Calculated properties

Crystal  System  Method  Remark  Stable charge state throughout the Ge band gap [e]
H interstitial near the GeO2–Ge(001) interface  2.5 Å on the Ge side of interface 2, coordinated by 1 O at charge +1 and by 1 Ge at charge -1  TASK  one site in one model; shallow levels aren't counted; includes a wider rearrangement of the stack  -1
missing O atom near the interface of an Al2O3 film on Ge(001)  Al2O3/Ge(001) interface 1 (upper Ge face), 0.4 Å into the a-Al2O3, site coordinated by 1 Al and 2 Ge  r²SCAN  one site in one model; shallow levels aren't counted  0.00